DFT results

Task: estimate the DFT-r2SCAN result for CaI4Li2 (C2/m, No. 12).
Answer: static dielectric constant ε0 5.9

Task: estimate the DFT-r2SCAN result for As2B2In2PSb (Pm, No. 6) (remark: doubtful: the k-mesh, or the interpolation on it, may be too coarse).
Answer: lowest optical-branch frequency at the BZ center (negative for an imaginary mode) 58.31 cm^-1

Q: What does DFT (LDA) give for HfSiTi (Ima2, No. 46)?
A: The near-Fermi-level density of states (DOS, window half-width ≈ 0.2 eV) is 0.501 states/eV per atom.

Q: What does optPBE-vdW give for Ag2GaInSeTe3 (P1, No. 1) (remark: doubtful: the gap is so narrow that the bands may be crossed or inverted)?
A: The computed band gap is 0.05 eV.

Task: estimate the DFT-PBEsol result for Ga4N5Y (I4/m, No. 87).
Answer: average volume per atom 10.6 Å3/atom

Task: estimate the DFT-PBEsol result for YTeF (Cmcm).
Answer: static dielectric constant ε0 14.8

Q: What does DFT-r2SCAN give for MgPt2ScY (I-4m2, No. 119)?
A: The average volume per atom is 20.8 Å3/atom.

Task: estimate the HISS result for Cu3F2Se (Immm, No. 71) (on the lattice of Ag3SeF2) (remark: doubtful: it relaxed to a cell whose proportions differ from the given one's by over 8%).
Answer: computed band gap 0.00 eV